When a (0001)-oriented slab of SnCu3 (~9 Å thick, outermost Sn replaced by Ga) is calculated with PBE, the ⟨d_NN⟩ is 2.623 Å, the thickness between the outermost atoms is 6.478 Å and the shortest interatomic distance between a substituted site and the remainder of the film is 2.738 Å.

When CuNiRu (110) (I4mm, No. 107) (thickness t = 9.1 Å) is calculated with PBE, the ⟨d_NN⟩ is 2.490 Å, the slab thickness d between the centres of the outermost atoms is 7.268 Å and the shortest interatomic distance is 2.434 Å.